Calculated properties

Rh3Al5 [P-6m2] was studied in BEEF-vdW, where its formation energy equals -0.59 eV per atom.
Within PET-OMat-S (machine-learned potential), In4Al2As3P3 [P3m1] is found to have a formation energy of -0.31 eV per atom.
Within DFT (PBEsol), ScBiSe [I4/mmm, no. 139] is found to have a formation energy of -0.90 eV per atom.
Within TPSS, TiRuV₂N₄ [P3m1, no. 156] is found to have a formation energy of -0.71 eV per atom.
Within PET-MAD-S 1.6 (machine-learned potential), Na₃LiSr₂Se₄ [Cm, no. 8] is found to have a formation energy of -1.72 eV per atom.
Within r2SCAN meta-GGA, NbOsSb [F-43m] is found to have a formation energy of -0.42 eV per atom.
molybdenum diarsenide (MoAs₂) [C2/m, no. 12] (initial structure: C2/m) was studied in HSE06 hybrid DFT (remark: doubtful: it includes the strain energy of another functional's geometry), where its formation energy equals -0.33 eV per atom.
Within DFT (PBEsol), Rb2PdH4 [P42/mnm] is found to have a formation energy of -0.31 eV per atom.
Within WC, LiIn₃ [I4/mmm, no. 139] is found to have a formation energy of -0.18 eV per atom.
Tl₂Se₅ [I4/m, no. 87] was studied in MS2 (remark: doubtful: it includes the strain energy of another functional's geometry), where its formation energy equals -0.08 eV per atom.
Within r2SCAN meta-GGA, Au2CuSn [P4/mmm] is found to have a formation energy of 0.04 eV per atom.
Within MACE-MPA-0 (machine-learned potential), Zr₅V [C2/m, no. 12] is found to have a formation energy of 0.09 eV per atom.